formula & space group & case & method & remark & result \\
\hline
protolytic equilibrium [Co(C$_2$O$_4$)(H$_2$O)$_4$] ⇌ [Co(C$_2$O$_4$)(OH)(H$_2$O)$_3$]⁻ + H⁺ in aqueous medium & - & ligand, in any protonation state: oxalate & PBE0-D3(BJ)/SMD//B3LYP-D4 with 12 explicit outer waters & the same calculation in ωB97M-V/SMD missed its lab check; the method's mean absolute error on like measurements is 2.2 log units & pKa (25 °C) 10.8 \\
Pca2₁ HfO$_2$ with 3.12% Mn on cation sites, compensated by vacancies on 1.56% of O sites & - & zero external stress, random alloy modelled by one Hf$_{31}$MnO$_{63}$ SQS & DFT-PBEsol & not checked against measurements & K$_{VRH}$ 212 GPa; G$_{VRH}$ 106 GPa \\
free-standing (001) slab of antipolar orthorhombic (Pbca) Hf$_{0.5}$Zr$_{0.5}$O$_2$ with 6 cation layers & - & indexed on a 10.0 × 5.2 × 5.1 Å cell, Hf and Zr in alternate planes, in-plane lattice relaxed, with areas as cut, bare & r2SCAN+rVV10 & not checked against measurements & mean cation–anion bond length in cation layer 1 (numbered from the surface, average of the two faces) 2.058 Å; mean cation–anion bond length in cation layer 2 (numbered from the surface, average of the two faces) 2.137 Å; mean cation–anion bond length in cation layer 3 (numbered from the surface, average of the two faces) 2.139 Å \\
the gas-phase ion-pair formation e⁻ + VO(OiPr)3 → V(OiPr)3⁺ + O⁻ + e⁻ & - & - & ωB97M-V//ωB97X-D3(BJ) & not checked against measurements & thermochemical threshold at 0 K 10.82 eV \\
atomic N on the Si-terminated NiSi2(111) surface & - & 2.0 N atoms/nm², most stable site & rev-vdW-DF2 & - & vibrational wavenumber of N in the frozen host (lowest of its three modes) 303 cm⁻¹; vibrational wavenumber of N in the frozen host (intermediate mode of three) 466 cm⁻¹; ν$_{max}$(N) (highest of 3 modes, fixed host) 654 cm⁻¹ \\
reaction Mo(EtCp)2* + O* → Mo(cyclo[C(CHCH3)CHCHCHCH])(EtCp)* + OH* on Mo(110) & - & - & harmonic transition-state theory on RPBE//rev-vdW-DF2 & the barrier may be too low, as DFT didn't follow the whole path & base-10 logarithm of the per-site forward rate constant in s⁻¹ at 200 °C and unit coverages -10.6; base-10 logarithm of the per-site forward rate constant in s⁻¹ at 300 °C and unit coverages -6.6; base-10 logarithm of the per-site forward rate constant in s⁻¹ at 400 °C and unit coverages -3.8; log10 of the backward rate constant in site⁻¹ s⁻¹ at 300 °C and unit coverages -1.5 \\
hydroxylated monoclinic ZrO2(-111), with 4.5 bridging OH per nm², carrying the product of O-H* + RuCp2 → O-Ru(C5H5)* + CpH & - & H2 adsorbed, at a gas pressure of 10 Pa, in a 1.33 nm² simulation cell & transition-state theory on HSE06-D3(BJ)//r2SCAN+rVV10 & not checked against measurements; the precursor's own reaction is doubtful & log10 of the equilibrium fractional coverage of the molecular (non-dissociated) precursor state at 250 °C, ignoring its reactions -8.3 \\
gas-phase RhI(CO)$_2$⁺ production via e⁻ + RhI(CO)$_3$ → RhI(CO)$_2$⁺ + CO + 2e⁻ & - & - & CCSD(T)//ωB97X-D3(BJ) & not checked against measurements & thermochemical threshold at 0 K 10.23 eV \\
gas-phase reaction PMe2(NH2) → PMe2 + NH2 & - & - & PBE0-D3(BJ) & - & P-N internuclear distance to the outgoing ligand in the undissociated reactant 1.705 Å; cumulative Wiberg-Mayer bond order of the leaving ligand to the remaining fragment 0.95; relaxed bond force constant k$_{relaxed}$ for the bond that dissociates 343 N/m; net charge on the dissociating ligand in the undissociated reactant from Bader analysis -0.71 e; vertical bond dissociation energy, electronic energy only 350 kJ mol⁻¹ \\
wurtzite AlN doped with 25% Yb on the cation sites & - & zero external stress, random alloy modelled by one Al$_{36}$Yb$_{12}$N$_{48}$ SQS & r2SCAN+rVV10 & - & V per cation 23.49 Å³; lattice constant ratio (c/a) 1.556; mean internal coordinate u 0.3901 \\
beta-Ga2O3 & C2/m & C on O's site next to N on O's site, charge 0, spin 1/2, on the O site with 3 Ga at a mean 1.87 Å and the O site with 3 Ga at a mean 1.87 Å, about Cs symmetry, nucleus: Ga with 5 O at 1.94 to 2.10 Å and 1 N at 2.06 Å, 2.94 Å from the atom with the most spin & DD-PBE0 on HSE06 geometries & this charge is never the stable one; the isotropic part lacks core polarization & isotropic hf interaction constant a of ⁶⁹Ga -21.4 MHz; ⁶⁹Ga anisotropic hyperfine parameter b (A∥ = a + 2b) -0.53 MHz \\
short-circuited SrRuO$_3$/BaTiO$_3$/SrRuO$_3$ (001) capacitor with a tetragonal P4mm film and SrO-terminated electrodes & - & 17 cation planes thick, ending in TiO2, cubic perovskite SrRuO3 strained to fit the film, abrupt single-domain model, with Hf in place of all the outermost cations at its top interface, polarized toward the top interface & TASK on r2SCAN+rVV10 geometries & the same calculation in HSE06 missed its lab check & φ$_{Bn}$ at the interface where P points from the electrode into the film 1.36 eV; electron SBH at the interface on the head side of the polarization vector 0.55 eV; Φ$_p$ (P pointing away from the interface) 1.25 eV; hole Schottky barrier height with polarization pointing toward the interface 2.06 eV \\
w-CoO(0001) with a bridging OH density of 5.7 × 10¹⁴ cm⁻² (Co native oxide model) & - & reaction pyridine → C5H4N* + H* (by C-H scission), 1.40 nm² of surface per supercell & optB88-vdW//r2SCAN+rVV10 & not checked against measurements; other bonds change too; this method nearly closes the oxide's gap & ΔE$_{rxn}$ (separated reactants → adsorbed products) -0.92 eV \\
gas-phase reaction Y(NiPr2)3 → Y(NHiPr)(NiPr2)2 + propene & - & - & ωB97M(2)//PBE0-D3(BJ) & not checked against measurements & ΔH_298K for the reaction 82.8 kJ mol⁻¹ \\
near-interface dangling-bond defect on a C atom bonded to three Si atoms, in SiO$_2$ on the polar (0001)/(000-1) surfaces of 4H-SiC & - & 0.8 Å into the 4H-SiC from interface 2, the C face, (000-1), of 4H-SiC against SiO2, total charge 0, reaction: C• + H2O → C-OH + H & r2SCAN + transition-state theory with a kT/h prefactor & one path at one site in one model; not checked against measurements & log10 of the zero-point-energy-corrected forward reaction frequency in Hz (s⁻¹) at 125 °C -13.7; log10 of the zero-point-energy-corrected forward reaction frequency in Hz (s⁻¹) at 400 °C -2.6; decadic logarithm of the ZPVE-corrected rate constant of the reverse reaction in s⁻¹ at 125 °C 3.7; decadic logarithm of the ZPVE-corrected rate constant of the reverse reaction in s⁻¹ at 400 °C 7.7 \\
the gas-phase reaction RuI → Ru + I & - & - & a collision-limit estimate on CCSD(T)//PBE0-D3(BJ) & not checked against measurements; spin-orbit coupling is treated only roughly; the program warned about an electronic state & log10 of the upper limit to the high-pressure-limit rate constant (s⁻¹) at 200 °C -12.6; log10 of the upper limit to the high-pressure-limit rate constant (s⁻¹) at 300 °C -7.9; log10 of the upper limit to the high-pressure-limit rate constant (s⁻¹) at 400 °C -4.5 \\
adsorbate-free Ru (0001) facet & - & F atom (bonded to 3 Ru of the surface; one of 3 alike) of reacted ClF3 (split into Cl (on Ru) and 3 × F (on Ru)), θ = 0.99 nm⁻² & r2SCAN ΔSCF on r2SCAN+rVV10 geometries & its lab check passed, but had no case like this; other products may be lower & F 1s binding energy (referenced to the Fermi level, calibrated to one measured line) 683.18 eV \\
Ta$_3$B$_2$ & P4/mbm & - & DFT-PBEsol & not checked against measurements & ballistic conductance per unit area across the (001) plane 0.638 ×10¹⁵ S/m²; ballistic conductance per unit area across the (100) plane 0.475 ×10¹⁵ S/m²; ballistic conductance per unit area across the (110) plane 0.461 ×10¹⁵ S/m²; ballistic conductance per unit area across the (101) plane 0.588 ×10¹⁵ S/m²; ballistic conductance per unit area across the (111) plane 0.560 ×10¹⁵ S/m²; orientation-averaged ballistic conductance per unit area 0.518 ×10¹⁵ S/m² \\
H interstitial near the amorphous Al$_2$O$_3$/amorphous In$_3$GaZn$_2$O$_8$ interface & - & d = 3.2 Å from interface 1 into a-Al$_2$O$_3$, bonding: 1 O (q = +1), 3 Al (q = -1) & HISS & one site in one model; a metastable level in HSE06; the same calculation in HSE06 missed its lab check & 0/-1 trap level above the valence band edge of amorphous In$_3$GaZn$_2$O$_8$ 2.77 eV \\
amorphous In2O3 & - & O atom (bonded to 4 In; 3.52 Å from the defect) at interstitial H (charge +1; as a hydroxyl; nearest metals In at 2.5 Å, In at 2.6 Å, In at 2.9 Å, In at 3.1 Å and In at 3.3 Å) & DFT (r2SCAN) & such values missed their lab check; a learned potential made the glass; the structure isn't a minimum in HSE06 & ¹⁷O quadrupole coupling constant (C_Q) 4.08 MHz; quadrupolar asymmetry 0.33 \\
N-doped amorphous In-Zn-O (one N_O, In:Zn = 1:2) & - & at the oxygen position bound to zinc at 1.92, 1.99 and 2.08 Å and to indium at 2.10 Å before defect formation & HISS & a learned potential made the glass; not checked against measurements, and a related check on crystals missed; one site in one model & (1+/1−) thermodynamic transition level below the conduction band edge 0.77 eV; (1+/1−) thermodynamic transition level above the valence band edge 2.18 eV \\
WO3 & P21/c & La on W's site & DD-RSH-CAM & this charge state isn't settled & d$_{min}$(La–O), q = +3 2.20 Å; off-center distance of the La dopant, charge state +3 0.36 Å; d$_{min}$(La–O), q = +1 2.29 Å; off-center distance of the La dopant, charge state +1 0.73 Å; d$_{min}$(La–O), q = -1 2.23 Å; off-center distance of the La dopant, charge state -1 0.49 Å \\
a-HfO$_2$ with a surface OH coverage of 6.7 per nm² & - & reaction O-[C3H9Si]* + Hf(OtBu)4 → O-Hf(OtBu)3* + [C3H9Si]OtBu (Hf(OtBu)4 = tetrakis(tert-butoxo)hafnium) at a full inhibitor layer of (dimethylamino)trimethylsilane (bound by SiMe3(NMe2) + H* → SiC3H9* + C2H7N; 2.5 per nm²), less one molecule per cell,, 1.19 nm² of surface per supercell & r2SCAN+rVV10 & not checked against measurements; an unconfirmed saddle; crowded by its periodic images; one patch of a glass that a learned potential made & barrier height measured from the adsorbed state 1.87 eV \\
zinc-blende BP & F$\bar{4}$3m & F atom occupying a P lattice site, charge state +1, 1 unpaired electron, off-center F, free-carrier scattering neglected, defect concentration 1×10²⁰ cm⁻³ & HSE06 (partly with r2SCAN force constants) + T-matrix and Boltzmann transport & the same calculation in r2SCAN missed its lab check on dopants that give free carriers; leaves out scattering by the defect's spin or reorientation; from a small supercell, whose images affect the defect strongly & mode-averaged phonon scattering rate at 1.5 THz due solely to defect-induced mass disorder 0.0049 ns⁻¹; mode-averaged phonon scattering rate at 2 THz due solely to defect-induced mass disorder 0.016 ns⁻¹; mode-averaged phonon scattering rate at 3 THz due solely to defect-induced mass disorder 0.082 ns⁻¹; mode-averaged phonon scattering rate at 4 THz due solely to defect-induced mass disorder 0.27 ns⁻¹; mode-averaged phonon scattering rate at 6 THz due solely to defect-induced mass disorder 1.7 ns⁻¹; mode-averaged phonon scattering rate at 8 THz due solely to defect-induced mass disorder 8.7 ns⁻¹ \\
C-type Sc$_2$O$_3$ & - & S atom occupying an O lattice site & DD-RSH-CAM & a further charge may be stable & most positive stable charge state 6 e; lowest stable defect charge state 0.00 e \\
Ti-doped antipolar orthorhombic Pbca Hf$_{0.5}$Zr$_{0.5}$O$_2$ with 3.12% of the cation sites occupied by Ti & - & zero external stress, random alloy modelled by one Zr$_{16}$Hf$_{15}$TiO$_{64}$ SQS & r2SCAN+rVV10 & - & effective coordination number of O 3.4; average first-shell bond length of O 2.135 Å \\
an isolated pair of neutral Na and Br atoms & - & lowest electronic state found, relative to the separate atoms & scalar-relativistic CCSD(T) & not checked against measurements & interaction energy at a separation of 0.5 Å 794.5 eV; interaction energy at a separation of 0.6 Å 466.3 eV; interaction energy at a separation of 0.7 Å 273.4 eV; interaction energy at a separation of 0.8 Å 162.7 eV; interaction energy at a separation of 0.9 Å 100.7 eV; interaction energy at a separation of 1 Å 65.08 eV \\
TaN & Fm$\bar{3}$m & (001)[110] shear loading, all other σ$_{ij}$ = 0 & DFT (r2SCAN) & in r2SCAN the structure is unstable, or nearly so, even before it's strained & d$_{min}$(Ta–N) at peak stress (neighbor pairs of the unstrained lattice) 2.18 Å; longest Ta-N distance at maximum stress among pairs that are neighbours in the undeformed lattice 2.46 Å \\
c-BN & - & interstitial P, charge +3, defect conc. 1E20 cm-3, w/o free-carrier scattering & PBEsol (partly with r2SCAN force constants) + T-matrix and Boltzmann transport & the same calculation in r2SCAN missed its lab check on dopants that give free carriers; the defect's scattering is probably a little low; from a small supercell, whose images affect the defect strongly & phononic thermal conductivity k$_{ph}$ at 200 K 558 W/m-K; phononic thermal conductivity k$_{ph}$ at 400 K 245 W/m-K; phononic thermal conductivity k$_{ph}$ at 600 K 202 W/m-K \\
SiHMe3 adsorbed on Si0.5Ge0.5(100)-(2×1), with one H on each dimer atom & - & adsorbed without dissociation, 0.82/nm² & r2SCAN+rVV10 & not checked against measurements; one random arrangement of the alloy & adsorption energy (negative if bound) -0.31 eV \\
Br/Si(001)-(2×1), Br-covered everywhere but the reaction site & - & reaction SiH2Cl2(g) → SiHCl2* + H* (dissociative adsorption) at the two atoms of one dimer (bare Si and bare Si), slab model with a 2.36 nm² lateral cell & transition-state theory on HSE06-D3(BJ)//r2SCAN+rVV10 with a CCSD(T) cluster correction & r2SCAN+rVV10 missed its lab check on barriers & log rate (base 10, s⁻¹ per free site) with the gas at 1 Torr as the initial state, at 400 °C 1.7; log rate (base 10, s⁻¹ per free site) with the gas at 1 Torr as the initial state, at 600 °C 1.6; log rate (base 10, s⁻¹ per free site) with the gas at 1 Torr as the initial state, at 800 °C 1.5; log rate (base 10, s⁻¹ per free site) with the gas at 1 Torr as the initial state, at 1000 °C 1.5; log10 of the surface reaction rate constant in s⁻¹, starting from the adsorbed state, at 400 °C 8.4; log10 of the surface reaction rate constant in s⁻¹, starting from the adsorbed state, at 600 °C 9.3 \\
gaseous BH(NMe2)2 & - & name: bis(dimethylamino)borane & ωB97X-D3(BJ) & - & Hirshfeld atomic charge of B 0.14 e; Hirshfeld partial charge on the terminal hydrogen bound to the central boron -0.07 e; Hirshfeld charge per dimethylamido ligand -0.03 e \\